DFT results

gaseous [HfCl4]2 was studied in PBE0-D3(BJ), where its shortest Hf-Cl distance (centre to ligand) equals 2.303 Å, its longest Hf-Cl distance (centre to ligand) equals 2.670 Å, its intrinsic atomic orbital charge on the central Hf equals 1.19 e, its Bader charge on the central Hf equals 2.45 e and its distance between the two central atoms equals 4.024 Å.
Within ωB97X-D3(BJ), gaseous HfCl4(NHMe2) (name: tetrachloro(dimethylamine)hafnium) is found to have a shortest Hf-Cl distance (center to ligand) of 2.346 Å, a longest Hf-Cl distance (center to ligand) of 2.360 Å, a Hf-N distance of 2.410 Å, a smallest Cl-Hf-Cl angle of 97 degrees, a largest Cl-Hf-Cl angle of 121 degrees and a smallest Cl-Hf-N angle of 82 degrees.
gaseous HfCl3(OCH2CF3)⁻ (doublet, anion of: trichloro(2,2,2-trifluoroethoxo)hafnium) was studied in ωB97X-D3(BJ), where its shortest Hf-Cl distance (center to ligand) equals 2.424 Å, its longest Hf-Cl distance (center to ligand) equals 2.436 Å, its Hf-O distance equals 1.985 Å, its smallest Cl-Hf-Cl angle equals 93 degrees, its largest Cl-Hf-Cl angle equals 150 degrees and its smallest Cl-Hf-O angle equals 89 degrees.
gaseous HfCl3(OAc)⁻ (doublet, anion of: (acetato)trichlorohafnium) was studied in ωB97X-D3(BJ), where its shortest Hf-Cl distance (center to ligand) equals 2.421 Å, its longest Hf-Cl distance (center to ligand) equals 2.444 Å, its shortest Hf-O distance (center to ligand) equals 2.256 Å, its longest Hf-O distance (center to ligand) equals 2.278 Å, its smallest Cl-Hf-Cl angle equals 93 degrees and its largest Cl-Hf-Cl angle equals 174 degrees.